Calculated properties

Crystal & Space group & System & Functional & Remark & Result \\
\hline
VMoB$_4$ & P-6m2 & - & PET-OMat-S (machine-learned potential) & - & K$_0$ 279 GPa \\
ordered Sr$_{0.5}$Ba$_{0.5}$RuO$_3$ & P4/mmm & -1.5% biaxial strain in the (001) plane, other dimensions held & DFT-PBEsol & - & magnetic moment 0.32 μB/atom \\
TaW$_2$MoS$_8$ & Pmm2 & - & optB86b-vdW & - & mean atomic volume 18.3 Å^3/atom \\
La$_2$GaScO$_6$ & P4/mmm & at 20 GPa & DFT-PBEsol & - & calculated band gap 2.80 eV \\
Co3NiSi8 & C2/m & -3.6% uniaxial strain along [001] & GFN1-xTB (tight binding) & - & ΔE vs. the undeformed cell 6.940 meV per atom; uniaxial stress σ (positive in tension) -4.480 GPa \\
Y2InGaO6 & P-6m2 & - & DFT-PBEsol & - & m$_h$* (harmonic average over directions) 1.148 mₑ \\
Ta2NbWCo12 & I4/mmm & +0.8% biaxial strain in the (001) plane & PET-OMAD-S (machine-learned potential) & - & mean atomic volume 11.5 Å^3/atom \\
cubic perovskite LaAlO$_3$ & - & -0.8% biaxial strain in the (001) plane & PBEsol+D3(BJ) & doubtful & m$_h$* (harmonic average over directions) 0.871 mₑ \\
ZrSnS$_4$ & Imma & - & DFT-PBEsol & - & mean atomic volume 23.0 Å^3/atom \\
Li$_2$FeO$_3$ & Cmc2$_1$ & - & DFT-PBEsol & - & largest local magnetic moment (spin contribution) 2.651 Bohr magnetons \\
ordered Ge$_{1.5}$Si$_{1.5}$N$_4$ & C2 & -2.4% biaxial strain in the (010) plane & DFT-PBE & - & electron effective mass 0.39 mₑ \\
Sr$_3$MgNb$_2$O$_9$ & P-3m1 & - & SevenNet-l3i5 (machine-learned potential) & - & K$_0$ 133 GPa \\
ordered Ge$_{0.5}$Si$_{0.5}$O$_2$ & Cc & +1.6% biaxial strain in the (001) plane, other dimensions held & revPBE & - & ΔE vs. the undeformed cell 2.097 meV per atom; average in-plane normal stress (+ tensile, − compressive) 1.302 GPa \\
arsenopyrite FeAsS & - & -0.75% biaxial strain in the (001) plane & DFT-r2SCAN & - & electron effective mass 2.29 mₑ \\
GaAlP2 & P3m1 & -3% uniaxial strain along [11-20] & DFT-PBEsol & - & static dielectric constant κ 11.5 \\
MgLiBi & F-43m & - & DFT-PBE & doubtful; without LO-TO splitting & highest optical phonon frequency at Γ 342 cm^-1 \\
B$_5$N$_3$P$_2$ & R3m & on the lattice of B5N3As2 & DFT (LDA) & - & electronic density of states near the Fermi level (within about 0.2 eV) 0.036 states/eV per atom \\
GaAlSe3 & C2/m & +2% biaxial strain in the (001) plane & PET-OMat-S (machine-learned potential) & - & ΔE vs. the undeformed cell 7.456 meV per atom; average in-plane normal stress (+ tensile, − compressive) 2.473 GPa \\
RuIrO4 & Cmmm & -1.5% biaxial strain in the (100) plane & vdW-DF2 & - & electronic density of states near the Fermi level (within about 0.2 eV) 0.512 states/eV per atom; ΔE vs. the undeformed cell 9.374 meV per atom; average in-plane normal stress (+ tensile, − compressive) -9.127 GPa \\
Pb$_3$SnRu$_2$O$_9$ & P4/mmm & - & DFT-HSE06 & - & calculated band gap 0.00 eV \\
EuFe$_4$Al$_8$ & I4/mmm & - & PBE+U & - & mean atomic volume 15.0 Å^3/atom \\
ordered Na$_{0.5}$Li$_{0.5}$TaO$_3$ & R3 & - & DFT (LDA) & - & electron effective mass 0.86 mₑ \\
FeCo2Si6 & P-3m1 & - & LAK & doubtful: it includes the strain energy of another functional's geometry & E$_f$ -0.03 eV/atom \\
GeSb$_2$SeTe$_3$ & R3m & - & r2SCAN+rVV10 & doubtful & electronic density of states near the Fermi level (within about 0.2 eV) 0.201 states/eV per atom \\